First-principles data

wolframite nickel tungsten oxide, +2% biaxial strain parallel to (010), zero out-of-plane strain
functional: PBEsol
strong-absorption edge at α = 10 × 10⁴ cm⁻¹: 2.346 eV
R at 589 nm: 28.02 %
n(589 nm): 3.236
k (589 nm): 0.199
n(193 nm): 1.732
k (193 nm): 1.160

Sn2PbSrO6 (I-42m), ε_biax = +1.5% in the (100) plane
functional: r2SCANh
strong-absorption edge at α = 10 × 10⁴ cm⁻¹: 4.610 eV
R at 589 nm: 13.19 %
n(589 nm): 2.141
k (589 nm): 0.000
n(193 nm): 2.370
k (193 nm): 1.145

Zn2Be2NaP3 (C2/m), 67% unlike-species pairs, R-3m ordering
functional: PBE0-1/3
strong-absorption edge at α = 10 × 10⁴ cm⁻¹: 3.538 eV
R at 589 nm: 22.85 %
n(589 nm): 2.831
k (589 nm): 0.000
n(193 nm): 3.778
k (193 nm): 2.999

PbLa2CaO6 (R-3)
functional: B3PW91
strong-absorption edge at α = 10 × 10⁴ cm⁻¹: 5.112 eV
R at 589 nm: 11.40 %
n(589 nm): 2.020
k (589 nm): 0.000
n(193 nm): 2.223
k (193 nm): 0.302

Cu2BeF4 (I-42m)
functional: r2SCAN
strong-absorption edge at α = 10 × 10⁴ cm⁻¹: 3.328 eV
R at 589 nm: 8.383 %
n(589 nm): 1.804
k (589 nm): 0.120
n(193 nm): 1.553
k (193 nm): 0.359

arsenious oxide (As2O3) (P63mc), under 12 GPa pressure
functional: B1WC
strong-absorption edge at α = 10 × 10⁴ cm⁻¹: 3.391 eV
R at 589 nm: 24.53 %
n(589 nm): 2.962
k (589 nm): 0.000
n(193 nm): 2.779
k (193 nm): 1.723
expt.: As2O3 (claudetite) at ambient pressure: refractive index 1.92 (biaxial crystal)

CaBaNH (P63mc)
functional: PBEsol
strong-absorption edge at α = 10 × 10⁴ cm⁻¹: 2.069 eV
R at 589 nm: 31.56 %
n(589 nm): 3.471
k (589 nm): 0.542
n(193 nm): 1.513
k (193 nm): 1.233

YNaSSe (R3m)
functional: mBJ
strong-absorption edge at α = 10 × 10⁴ cm⁻¹: 3.616 eV
R at 589 nm: 16.31 %
n(589 nm): 2.355
k (589 nm): 0.000
n(193 nm): 2.091
k (193 nm): 1.669

Zn3CdCsAs3 (Pmm2)
functional: r2SCAN
strong-absorption edge at α = 10 × 10⁴ cm⁻¹: 2.022 eV
R at 589 nm: 38.05 %
n(589 nm): 4.138
k (589 nm): 0.565
n(193 nm): 0.963
k (193 nm): 2.094

Be2CdS3 (Cc), at the lattice parameters of MgBe2S3
functional: LC-ωPBE
strong-absorption edge at α = 10 × 10⁴ cm⁻¹: 9.357 eV
R at 589 nm: 10.08 %
n(589 nm): 1.930
k (589 nm): 0.000
n(193 nm): 2.136
k (193 nm): 0.000

Ta2Mg2O7 (C2/m)
functional: PBEsol
strong-absorption edge at α = 10 × 10⁴ cm⁻¹: 4.516 eV
R at 589 nm: 11.89 %
n(589 nm): 2.052
k (589 nm): 0.000
n(193 nm): 2.414
k (193 nm): 0.721

HgCd2MgS4 (I-42m)
functional: rMS-RPBEl
strong-absorption edge at α = 10 × 10⁴ cm⁻¹: 2.806 eV
R at 589 nm: 19.99 %
n(589 nm): 2.589
k (589 nm): 0.250
n(193 nm): 2.307
k (193 nm): 1.498

Sr2OTe (P4/nmm), under 4 GPa pressure
functional: r2SCAN
strong-absorption edge at α = 10 × 10⁴ cm⁻¹: 3.433 eV
R at 589 nm: 17.20 %
n(589 nm): 2.417
k (589 nm): 0.001
n(193 nm): 2.029
k (193 nm): 1.764

TlRb2Cl5 (I4mm), at the lattice parameters of Cs2TlCl5
functional: r2SCAN+D3(BJ)
strong-absorption edge at α = 10 × 10⁴ cm⁻¹: 3.414 eV
R at 589 nm: 7.206 %
n(589 nm): 1.734
k (589 nm): 0.000
n(193 nm): 1.661
k (193 nm): 0.065

GeCl3 (R-3), under 4 GPa pressure
functional: HSE06+D3
strong-absorption edge at α = 10 × 10⁴ cm⁻¹: 5.071 eV
R at 589 nm: 9.336 %
n(589 nm): 1.880
k (589 nm): 0.000
n(193 nm): 2.421
k (193 nm): 0.200

Sr3PbTi2O9 (P-3m1), on the lattice of Sr3PbSn2O9
functional: r2SCAN
strong-absorption edge at α = 10 × 10⁴ cm⁻¹: 3.029 eV
R at 589 nm: 18.65 %
n(589 nm): 2.520
k (589 nm): 0.000
n(193 nm): 2.131
k (193 nm): 0.980

Ag3P11 (Cm), +2% biaxial strain parallel to (100), zero out-of-plane strain
functional: r2SCANh
strong-absorption edge at α = 10 × 10⁴ cm⁻¹: 2.420 eV
R at 589 nm: 33.32 %
n(589 nm): 3.728
k (589 nm): 0.100
n(193 nm): 1.945
k (193 nm): 2.220

HgPb3SSe3 (Pm)
functional: r2SCAN
strong-absorption edge at α = 10 × 10⁴ cm⁻¹: 1.879 eV
R at 589 nm: 36.17 %
n(589 nm): 3.843
k (589 nm): 0.792
n(193 nm): 1.317
k (193 nm): 1.558

Ag3HfF7 (R3m)
functional: PBEsol
strong-absorption edge at α = 10 × 10⁴ cm⁻¹: 2.803 eV
R at 589 nm: 11.02 %
n(589 nm): 1.969
k (589 nm): 0.192
n(193 nm): 1.775
k (193 nm): 0.458

In2Sr3O6 (I4/mmm)
functional: r2SCAN+rVV10
strong-absorption edge at α = 10 × 10⁴ cm⁻¹: 4.150 eV
R at 589 nm: 13.18 %
n(589 nm): 2.140
k (589 nm): 0.003
n(193 nm): 2.195
k (193 nm): 0.646

CuAu-ordered copper indium disulfide
functional: r2SCAN
strong-absorption edge at α = 10 × 10⁴ cm⁻¹: 1.930 eV
R at 589 nm: 26.15 %
n(589 nm): 2.922
k (589 nm): 0.666
n(193 nm): 2.116
k (193 nm): 2.010
expt.: CuInS2 (chalcopyrite, I-42d): refractive index 2.6

HfSn3O8 (P422)
functional: r2SCAN
strong-absorption edge at α = 10 × 10⁴ cm⁻¹: 3.825 eV
R at 589 nm: 14.82 %
n(589 nm): 2.252
k (589 nm): 0.001
n(193 nm): 2.201
k (193 nm): 0.844

BaPb2Te3 (P-3m1), +1% biaxial strain in the (0001) plane, other dimensions held
functional: PBEsol
strong-absorption edge at α = 10 × 10⁴ cm⁻¹: 1.761 eV
R at 589 nm: 52.54 %
n(589 nm): 5.770
k (589 nm): 1.673
n(193 nm): 1.324
k (193 nm): 1.262

CdNa2SiSe4 (I-42m)
functional: MGGAC
strong-absorption edge at α = 10 × 10⁴ cm⁻¹: 3.732 eV
R at 589 nm: 13.58 %
n(589 nm): 2.167
k (589 nm): 0.000
n(193 nm): 2.221
k (193 nm): 0.946

Cu2BaSe2 (Pnma), ε_biax = +3% in the (001) plane
functional: M06-HF
strong-absorption edge at α = 10 × 10⁴ cm⁻¹: 7.319 eV
R at 589 nm: 12.93 %
n(589 nm): 2.123
k (589 nm): 0.000
n(193 nm): 2.533
k (193 nm): 0.000

InAl3N4 (Pm-3m)
functional: PBEsol
strong-absorption edge at α = 10 × 10⁴ cm⁻¹: 4.255 eV
R at 589 nm: 19.57 %
n(589 nm): 2.587
k (589 nm): 0.000
n(193 nm): 3.503
k (193 nm): 1.413

zinc monoxide (ZnO) (P3m1), uniaxial strain ε = -2.4% along [11-20]
functional: r2SCAN
strong-absorption edge at α = 10 × 10⁴ cm⁻¹: 3.048 eV
R at 589 nm: 12.51 %
n(589 nm): 2.039
k (589 nm): 0.295
n(193 nm): 2.014
k (193 nm): 0.399
expt.: unstrained ZnO (zincite, P63mc): refractive index 2.004 (at 589 nm)

Ca2PN3 (Cmce)
functional: HSE06
strong-absorption edge at α = 10 × 10⁴ cm⁻¹: 4.672 eV
R at 589 nm: 13.64 %
n(589 nm): 2.171
k (589 nm): 0.000
n(193 nm): 2.510
k (193 nm): 0.795

TiLuNO2 (Imma)
functional: r2SCAN
strong-absorption edge at α = 10 × 10⁴ cm⁻¹: 1.957 eV
R at 589 nm: 30.30 %
n(589 nm): 3.287
k (589 nm): 0.698
n(193 nm): 2.399
k (193 nm): 1.276

cubic trisilver phosphate, ε_biax = +0.75% in the (001) plane
functional: r2SCAN
strong-absorption edge at α = 10 × 10⁴ cm⁻¹: 4.117 eV
R at 589 nm: 12.56 %
n(589 nm): 2.096
k (589 nm): 0.058
n(193 nm): 2.016
k (193 nm): 0.957
expt.: unstrained Ag3PO4 (cubic H2_1, P-43n): refractive index 1.975 (at 589 nm)

Mg2Sr2SiGe (Pmc21)
functional: AK13
strong-absorption edge at α = 10 × 10⁴ cm⁻¹: 1.802 eV
R at 589 nm: 46.80 %
k (589 nm): 1.544
n(193 nm): 0.821
k (193 nm): 1.791

BaSiF6 (R-3), on the lattice of SrSiF6
functional: sX-LDA
strong-absorption edge at α = 10 × 10⁴ cm⁻¹: 10.97 eV
R at 589 nm: 3.048 %
n(589 nm): 1.423
k (589 nm): 0.000
n(193 nm): 1.477
k (193 nm): 0.000